| Formula | Space group | System | Functional | Remark | Result |
|---|---|---|---|---|---|
| Sc$_2$Se$_2$S | C2/m | calculated at 600 K | DFT (r2SCAN) | - | κ$_L$,a 2.3 W/(m K); lattice contribution to the b-axis thermal conductivity 2.3 W/(m K); κ$_{ph}$ ∥ c 2.0 W/(m K) |
| CoTiF$_6$ | R$\bar{3}$ | calculated at 600 K | r2SCAN+U | - | lattice component of thermal conductivity (κ$_l$) 2.3 W/(m K); lattice thermal conductivity κ$_{pure}$ of isotopically pure material 2.3 W/(m K); lattice contribution to the thermal conductivity with 100 nm grains 2.1 W/(m K); thermal diffusivity of the lattice 0.76 mm²/s; constant-volume heat capacity 3.00 MJ/(m³ K); heat-capacity-weighted mean anharmonic linewidth relative to frequency (%) 7.7 |
| Bi$_2$Si$_3$O$_9$ | P6$_3$/m | holes | r2SCAN+SOC | - | 600 K Seebeck coefficient when doped to 1e+18 carriers per cubic centimeter 681 uV/K; 600 K Seebeck coefficient when doped to 1e+19 carriers per cubic centimeter 483 uV/K; 600 K Seebeck coefficient when doped to 1e+20 carriers per cubic centimeter 289 uV/K; 600 K Seebeck coefficient when doped to 1e+21 carriers per cubic centimeter 115 uV/K |
| rocksalt YAs | Fm$\bar{3}$m | - | DFT (r2SCAN) | - | plasma frequency 1.7 eV; square root of the mean-square Fermi velocity 0.61 ×10⁶ m/s; spin-summed density of states at the Fermi energy 0.08 per eV per atom; electron–phonon mass-enhancement parameter λ 0.10; λ$_{tr}$ 0.10; phonon energy at which the cumulative transport electron-phonon coupling reaches half its total 22 meV |
| LiGaRh$_4$O$_8$ | F$\bar{4}$3m | - | DFT (r2SCAN) | - | C$_{11}$ 256 GPa; C$_{12}$ 134 GPa; C$_{44}$ 64.2 GPa |
| Al$_2$BiSb | I$\bar{4}$2d | - | r2SCAN+SOC | The undoped crystal's own electrons and holes change the coefficient by 10 μV/K or more up to 10¹⁸ per cm³ at 900 K, and the second set's often at heavier doping and lower temperature too. Those values hang on the gap, and on giving electrons and holes the same relaxation time. r2SCAN usually makes a gap too narrow. HSE06 gives these bands a gap of 0.86 eV | undoped electrical conductivity over relaxation time along the a axis at 600 K 0.0028 ×10¹⁸ per Ω m s; undoped electrical conductivity over relaxation time along the a axis at 900 K 0.073 ×10¹⁸ per Ω m s; intrinsic electrical conductivity in the c direction divided by the relaxation time at 600 K 0.0027 ×10¹⁸ per Ω m s; intrinsic electrical conductivity in the c direction divided by the relaxation time at 900 K 0.068 ×10¹⁸ per Ω m s |
| Sn$_3$O$_4$ | P2$_1$/c | O 1s core level, reference: IrO2, in space group 136 | DFT (r2SCAN) | - | electron binding energy with the valence band edge E$_v$ taken as zero 529.25 eV; BE shift -0.75 eV; ΔBE (initial-state contribution) -2.00 eV; BE shift due to core-hole screening 1.26 eV |
| GaSb | - | electrons | r2SCAN+SOC | The undoped crystal's own electrons and holes change the coefficient by 10 μV/K or more up to 10¹⁸ per cm³ at 600 K and up to 10¹⁹ at 900 K, and the second set's often at heavier doping and lower temperature too. Those values hang on the gap, and on giving electrons and holes the same relaxation time. r2SCAN usually makes a gap too narrow. HSE06 gives these bands a gap of 0.66 eV | 900 K Seebeck coefficient when doped to 1e+18 carriers per cubic centimeter -255 uV/K; 900 K Seebeck coefficient when doped to 1e+19 carriers per cubic centimeter -328 uV/K; 900 K Seebeck coefficient when doped to 1e+20 carriers per cubic centimeter -192 uV/K |
| Cs2Gd6N2Te7 | C2/m | - | r2SCAN+rVV10 | - | heat capacity per unit mass at constant volume and 298 K 0.188 J g⁻¹ K⁻¹ |
| AlGeSe | R$\bar{3}$m | electrons | r2SCAN+SOC | The undoped crystal's own electrons and holes change the coefficient by 10 μV/K or more up to 10¹⁸ per cm³ at 900 K, and the second set's often at heavier doping and lower temperature too. Those values hang on the gap, and on giving electrons and holes the same relaxation time. r2SCAN usually makes a gap too narrow. HSE06 gives these bands a gap of 1.27 eV | maximum PF/τ at room temperature 14 ×10¹⁰ W/(m K² s); maximum PF/τ at 600 K 39 ×10¹⁰ W/(m K² s); maximum PF/τ at 900 K 72 ×10¹⁰ W/(m K² s) |
| Na2MgSi5O12 | P2/c | - | DFT (r2SCAN) | - | static dielectric constant 7 |
| BaB2S4 | P21/c | at 300 K | DFT (r2SCAN) | - | κ$_L$ along a in a single 100 nm grain 1.1 W/(m K); intragrain lattice thermal conductivity along b for a grain size of 100 nm 1.8 W/(m K); lattice thermal conductivity along the c axis within a single 100 nm grain 2.2 W/(m K) |
| MgHgSe$_2$ | Pmn2$_1$ | holes | HSE06+SOC | - | 900 K Seebeck coefficient when doped to 1e+18 carriers per cubic centimeter 633 uV/K; 900 K Seebeck coefficient when doped to 1e+19 carriers per cubic centimeter 435 uV/K; 900 K Seebeck coefficient when doped to 1e+20 carriers per cubic centimeter 240 uV/K; 900 K Seebeck coefficient when doped to 1e+21 carriers per cubic centimeter 92 uV/K |
| corkite (PbFe$_3$(PO$_4$)(SO$_4$)(OH)$_6$) | - | - | r2SCAN+U | - | rms displacement of P along c at 298 K 0.064 Å; P RMS displacement ⊥ c at 298 K 0.083 Å; rms displacement of S along c at 298 K 0.066 Å; S RMS displacement ⊥ c at 298 K 0.080 Å; rms displacement of O along c at 298 K 0.093 Å; O RMS displacement ⊥ c at 298 K 0.100 Å |
| RbFe(SeO$_3$)(SeO$_4$) | R$\bar{3}$m | - | hybrid DFT (HSE06) | - | ε$_∞$ 3.10; refractive index 1.76; refractive index anisotropy (Δn) 0.234; reflectivity below the band gap 0.076; electronic polarisability 17.2 Å³ per formula unit |
| NdHo$_3$S$_6$ | P2$_1$/m | - | hybrid DFT (HSE06) | - | ε$_∞$ 6.05; refractive index 2.46; refractive index anisotropy (Δn) 0.040; reflectivity below the band gap 0.178; electronic polarisability 35.0 Å³ per formula unit |